DFT results

A vacancy on the oxygen sublattice complexed with substitutional tin on the hafnium site in baddeleyite-type HfO2 (oxygen site having 3 hafnium neighbours, mean distance 2.08 Å, excess of spin-up over spin-down worth 0 μB at charge +2 and 1 μB at charge +1, charge +2 relaxed to a metastable form) was studied in HISS (remark: one charge is never the lowest (negative U)), where its mass-weighted displacement ΔQ between the charge states (+2/+1) equals 3.78 amu^½ Å and its largest displacement of an atom between the charge states (+2/+1) equals 0.26 Å.